Pt2TiSe5Te in Cm, No. 8, in the unit cell of ZrPt2Se5Te
functional: HSE06+D3(BJ)
computed electronic band gap: 0.31 eV

Ga3InPSb2As in Pmm2, No. 25, -2% uniaxial deformation along [001]
functional: HSE06 hybrid DFT
remark: without LO-TO splitting
top zone-centre optical mode: 319 cm^-1

Mn2Au3 in I4/mmm, No. 139
functional: SevenNet-0 (machine-learned potential)
remark: not the ground state
arithmetic mean of the Voigt and Reuss shear moduli: 20.58 GPa
E_VRH: 58.19 GPa
Poisson's ratio (Voigt–Reuss–Hill average): 0.413

InZr2As in Cm, No. 8
functional: optPBE-vdW
atomic volume: 22.9 A^3/atom

Na6OTe2 in P-3m1, No. 164
functional: SevenNet-l3i5 (machine-learned potential)
lowest zone-center optical phonon frequency (negative if imaginary): 52.66 cm^-1

AlGaPAs in R3m, No. 160, -1% uniaxial deformation along [0001]
functional: DFT-LDA
E_strain: 1.004 meV per atom
stress along the uniaxial loading direction (positive for tension): -1.470 GPa

Co4Sc2BCSi2 in Amm2, No. 38
functional: HSE06 hybrid DFT
atomic volume: 11.2 A^3/atom

Ir2CoSi6 in P-3m1, No. 164
functional: DFT (PBEsol)
remark: without LO-TO splitting
top zone-centre optical mode: 365 cm^-1

Bi2Se2IBr in Pm
functional: rVV10
K0: 23 GPa

CuLiV4C2 in P-6m2, No. 187
functional: DFT (PBEsol)
resistivity ρ at 300 K: 51.8 μΩ-cm

Mg3Pt2ZnGa3 in P-62m
functional: DFT (PBEsol)
remark: without LO-TO splitting
top zone-centre optical mode: 281 cm^-1

LaZrBiO6 in P312, on the lattice of LaZrSbO6
functional: DFT (PBEsol)
lowest zone-center optical phonon frequency (negative if imaginary): 61.79 cm^-1
average high-frequency dielectric constant: 4.881
long-wavelength refractive index n∞ averaged over polarisation directions: 2.209
ne − no: -0.232